First-principles data

HSE06 on r2SCAN geometries run on amorphous In-Ga-Zn oxide (In:Ga:Zn = 3:1:2), O atom (bonded to 2 In and 2 Zn; 3.37 Å from the defect) (the higher in coupling of 2 such) at an O vacancy holding one H (charge +1; as H on metal; the missing O was bonded to 3 In; nearest metals In at 2.1 Å, In at 2.2 Å, In at 2.6 Å, Zn at 3.3 Å and Zn at 3.5 Å) (remark: such values missed their lab check; a learned potential made the glass; the sign means little, as η is near 1) finished: nuclear quadrupole coupling constant C_Q of ¹⁷O = -2.28 MHz
DFT-r2SCAN run on amorphous In2O3, O atom (bonded to 3 In; 1.91 Å from the defect) at interstitial H (charge +1; as a hydroxyl; nearest metals In at 2.9 Å, In at 2.9 Å, In at 2.9 Å, In at 3.1 Å and In at 3.1 Å) (remark: such values missed their lab check; a learned potential made the glass) finished: nuclear quadrupole coupling constant C_Q of ¹⁷O = 3.21 MHz, η_Q = 0.71
LAK on r2SCAN geometries run on amorphous InGaZnO4, O atom (of a hydroxyl; neighbours Ga at 1.95 Å (which has 4 O), Ga at 2.07 Å (5 O), In at 2.53 Å (6 O); H at 0.981 Å; 0.98 Å from the defect) at interstitial H (charge -1; as a hydroxyl; nearest metals Ga at 2.5 Å, Ga at 2.5 Å, Zn at 2.6 Å, Zn at 3.0 Å and In at 3.3 Å) (remark: such values missed their lab check; a learned potential made the glass; it may ionize in a larger cell; metals trap two of the electrons, and in HSE06 such forms are almost never as stable as charge +1; includes a lasting rearrangement of the glass; the sign means little, as η is near 1) finished: nuclear quadrupole coupling constant C_Q of ¹⁷O = 5.91 MHz, η_Q = 1
DFT-r2SCAN run on amorphous 2:1:1 indium-gallium-zinc oxide, O atom (bonded to 2 In and 1 Ga; to 3 In and 1 Ga without the defect; 3.88 Å from the defect) at an O vacancy (charge +2; the missing O was bonded to 2 In and 1 Ga; nearest metals In at 2.3 Å, Ga at 2.4 Å, In at 2.4 Å, In at 2.7 Å and Ga at 3.5 Å) (remark: such values missed their lab check; a learned potential made the glass; includes a lasting rearrangement of the glass; the sign means little, as η is near 1) finished: nuclear quadrupole coupling constant C_Q of ¹⁷O = 4.94 MHz, η_Q = 0.97
LAK on r2SCAN geometries run on amorphous In-Ga-Zn oxide (In:Ga:Zn = 10:1:1), O atom (bonded to 3 In; 3.83 Å from the defect) at interstitial H (charge -1; as a hydroxyl; nearest metals Ga at 2.4 Å, In at 2.8 Å, In at 3.0 Å, In at 3.1 Å and In at 3.1 Å) (remark: such values missed their lab check; a learned potential made the glass; metals trap two of the electrons, and in HSE06 such forms are almost never as stable as charge +1; includes a lasting rearrangement of the glass) finished: nuclear quadrupole coupling constant C_Q of ¹⁷O = 4.95 MHz
r2SCAN with semicore states run on amorphous indium gallium oxide with an atomic In:Ga ratio of 1:2, O atom (bonded to 2 Ga at 1.82 to 1.85 Å), quenched structure 2, no defects (remark: such values missed their lab check; a learned potential made the glass) finished: nuclear quadrupole coupling constant C_Q of ¹⁷O = 5.14 MHz
HSE06 on r2SCAN geometries run on amorphous 1:3:2 indium-gallium-zinc oxide, O atom (bonded to 2 Ga and 1 Zn; to 1 Ga and 3 Zn without the defect; 1.63 Å from the defect) at an O vacancy (charge +2; the missing O was bonded to 1 In, 1 Ga and 1 Zn; nearest metals Zn at 1.7 Å, Ga at 2.0 Å, In at 2.3 Å, Ga at 2.6 Å and Ga at 2.8 Å) (remark: such values missed their lab check; a learned potential made the glass) finished: nuclear quadrupole coupling constant C_Q of ¹⁷O = 3.51 MHz
LAK on r2SCAN geometries run on amorphous In-Ga-Zn oxide (In:Ga:Zn = 1:1:4), O atom (bonded to 1 In, 1 Ga and 2 Zn; to 2 In, 1 Ga and 1 Zn without the defect; 2.93 Å from the defect) at an O vacancy holding one H (charge -1; as H on metal; the missing O was bonded to 1 Ga and 3 Zn; nearest metals Ga at 1.7 Å, Zn at 2.0 Å, Zn at 2.5 Å, Zn at 2.6 Å and Zn at 3.3 Å) (remark: such values missed their lab check; a learned potential made the glass; it may ionize in a larger cell; metals trap two of the electrons, and in HSE06 such forms are almost never as stable as charge +1; includes a lasting rearrangement of the glass) finished: nuclear quadrupole coupling constant C_Q of ¹⁷O = -2.12 MHz
HSE06 on r2SCAN geometries run on amorphous 1:4:1 indium-gallium-zinc oxide, O atom (bonded to 3 Ga; 3.01 Å from the defect) at interstitial H (charge +1; as a hydroxyl; nearest metals Ga at 2.5 Å, Zn at 2.5 Å, In at 3.0 Å, Ga at 3.4 Å and In at 3.4 Å) (remark: such values missed their lab check; a learned potential made the glass; the sign means little, as η is near 1) finished: nuclear quadrupole coupling constant C_Q of ¹⁷O = 2.74 MHz
LAK on r2SCAN geometries run on amorphous indium zinc oxide with an atomic In:Zn ratio of 1:1, O atom (bonded to 3 In and 1 Zn at 2.12 to 2.32 Å), quenched structure 4, no defects (remark: such values missed their lab check; a learned potential made the glass) finished: nuclear quadrupole coupling constant C_Q of ¹⁷O = 2.79 MHz
LAK on r2SCAN geometries run on amorphous 2:1:2 indium-gallium-zinc oxide, O atom (of a hydroxyl; neighbours Zn at 1.94 Å (which has 4 O), Ga at 2.14 Å (5 O), In at 2.25 Å (4 O); H at 1.001 Å; 1.0 Å from the defect) at interstitial H (charge -1; as a hydroxyl; nearest metals Zn at 2.4 Å, Ga at 2.5 Å, Ga at 2.6 Å, In at 2.8 Å and Ga at 2.8 Å) (remark: such values missed their lab check; a learned potential made the glass; the structure isn't a minimum in HSE06; it may ionize in a larger cell; metals trap two of the electrons, and in HSE06 such forms are almost never as stable as charge +1; includes a lasting rearrangement of the glass) finished: nuclear quadrupole coupling constant C_Q of ¹⁷O = -4.11 MHz, η_Q = 0.31
DFT-r2SCAN run on amorphous 1:1:2 indium-gallium-zinc oxide, O atom (bonded to 1 In, 1 Ga and 1 Zn; 3.95 Å from the defect) at interstitial H (charge +1; as a hydroxyl; nearest metals In at 2.5 Å, Zn at 2.5 Å, In at 2.7 Å, In at 2.7 Å and Zn at 2.7 Å) (remark: such values missed their lab check; a learned potential made the glass) finished: nuclear quadrupole coupling constant C_Q of ¹⁷O = 4.78 MHz, η_Q = 0.55
DFT-r2SCAN run on amorphous 2:1:3 indium-gallium-zinc oxide, O atom (bonded to 2 In and 2 Zn; 3.97 Å from the defect) at an O vacancy (charge 0; the missing O was bonded to 2 In, 1 Ga and 1 Zn; nearest metals In at 1.9 Å, In at 2.2 Å, Ga at 2.4 Å, Zn at 3.0 Å and Zn at 3.4 Å) (remark: such values missed their lab check; a learned potential made the glass; includes a lasting rearrangement of the glass) finished: nuclear quadrupole coupling constant C_Q of ¹⁷O = 3.60 MHz, η_Q = 0.51
LAK on r2SCAN geometries run on amorphous indium gallium oxide with an atomic In:Ga ratio of 1:5, O atom (neighbours Ga at 1.83 Å (which has 4 O), Ga at 2.01 Å (5 O), In at 2.24 Å (5 O); 3.27 Å from the defect) at an O vacancy (charge 0; the missing O was bonded to 2 In and 2 Ga; nearest metals In at 2.0 Å, In at 2.0 Å, Ga at 2.1 Å, Ga at 2.5 Å and Ga at 3.1 Å) (remark: such values missed their lab check; a learned potential made the glass) finished: nuclear quadrupole coupling constant C_Q of ¹⁷O = -4.58 MHz, η_Q = 0.75
LAK on r2SCAN geometries run on amorphous 4:2:3 indium-gallium-zinc oxide, O atom (bonded to 3 In and 1 Ga; to 3 In without the defect; 2.63 Å from the defect) at interstitial H (charge -1; as a hydroxyl; nearest metals Ga at 2.4 Å, Zn at 2.5 Å, Ga at 2.8 Å, Ga at 2.9 Å and In at 3.0 Å) (remark: such values missed their lab check; a learned potential made the glass; it may ionize in a larger cell; metals trap two of the electrons, and in HSE06 such forms are almost never as stable as charge +1; includes a lasting rearrangement of the glass) finished: nuclear quadrupole coupling constant C_Q of ¹⁷O = 3.32 MHz
DFT-r2SCAN run on amorphous In-Ga-Zn oxide (In:Ga:Zn = 1:2:1), O atom (bonded to 1 In, 1 Ga and 1 Zn; 3.39 Å from the defect) at an O vacancy (charge 0; the missing O was bonded to 2 Ga and 1 Zn; nearest metals Ga at 1.5 Å, Ga at 1.6 Å, Zn at 2.1 Å, Zn at 3.4 Å and Ga at 3.5 Å) (remark: such values missed their lab check; a learned potential made the glass) finished: nuclear quadrupole coupling constant C_Q of ¹⁷O = 4.95 MHz, η_Q = 0.77
r2SCAN with semicore states run on amorphous In-Zn oxide (In:Zn = 5:1), O atom (bonded to 4 In at 2.10 to 2.29 Å), defect-free, quenched sample 1 (remark: such values missed their lab check; a learned potential made the glass) finished: nuclear quadrupole coupling constant C_Q of ¹⁷O = -2.00 MHz
HSE06 on r2SCAN geometries run on amorphous In-Ga oxide (In:Ga = 3:1), O atom (bonded to 2 In and 1 Ga; 2.76 Å from the defect) at an O vacancy holding one H (charge +1; as H on metal; the missing O was bonded to 2 In and 2 Ga; nearest metals Ga at 2.0 Å, In at 2.1 Å, Ga at 2.3 Å, In at 2.7 Å and Ga at 3.3 Å) (remark: such values missed their lab check; a learned potential made the glass) finished: nuclear quadrupole coupling constant C_Q of ¹⁷O = 5.14 MHz
DFT-r2SCAN run on amorphous indium gallium oxide with an atomic In:Ga ratio of 1:1, O atom (of a hydroxyl; neighbours In at 2.13 Å (which has 6 O), In at 2.16 Å (5 O), Ga at 2.28 Å (6 O); H at 0.985 Å; 0.99 Å from the defect) at interstitial H (charge +1; as a hydroxyl; nearest metals In at 2.6 Å, Ga at 2.8 Å, In at 2.8 Å, Ga at 3.0 Å and Ga at 3.0 Å) (remark: such values missed their lab check; a learned potential made the glass) finished: nuclear quadrupole coupling constant C_Q of ¹⁷O = -5.57 MHz, η_Q = 0.12
LAK on r2SCAN geometries run on amorphous 1:3:6 indium-gallium-zinc oxide, O atom (bonded to 1 Ga and 3 Zn; to 1 Ga and 2 Zn without the defect; 2.94 Å from the defect) at an O vacancy holding two H (charge +2; as one H on metal and a hydroxyl; the missing O was bonded to 1 Ga and 3 Zn; nearest metals Ga at 1.7 Å, Zn at 2.0 Å, Zn at 2.1 Å, Zn at 2.4 Å and Ga at 3.3 Å) (remark: such values missed their lab check; a learned potential made the glass; includes a lasting rearrangement of the glass) finished: nuclear quadrupole coupling constant C_Q of ¹⁷O = -3.12 MHz
DFT-r2SCAN run on amorphous In-Ga-Zn oxide (In:Ga:Zn = 2:2:1), O atom (bonded to 3 In and 1 Ga at 2.06 to 2.31 Å), defect-free, quenched sample 5 (remark: such values missed their lab check; a learned potential made the glass) finished: nuclear quadrupole coupling constant C_Q of ¹⁷O = 1.60 MHz, η_Q = 0.59
DFT-r2SCAN run on amorphous 2:3:1 indium-gallium-zinc oxide, O atom (bonded to 1 In, 1 Ga and 1 Zn; 2.86 Å from the defect) at an O vacancy holding two H (charge +2; as one H on metal and a hydroxyl; the missing O was bonded to 2 In, 1 Ga and 1 Zn; nearest metals Ga at 1.8 Å, In at 2.2 Å, Zn at 2.5 Å, In at 2.5 Å and In at 3.6 Å) (remark: such values missed their lab check; a learned potential made the glass) finished: nuclear quadrupole coupling constant C_Q of ¹⁷O = 5.16 MHz, η_Q = 0.64
r2SCAN with semicore states run on amorphous 3:1:1 indium-gallium-zinc oxide, O atom (bonded to 3 In and 1 Ga at 1.87 to 2.20 Å), quenched structure 2, no defects (remark: such values missed their lab check; a learned potential made the glass) finished: nuclear quadrupole coupling constant C_Q of ¹⁷O = 2.54 MHz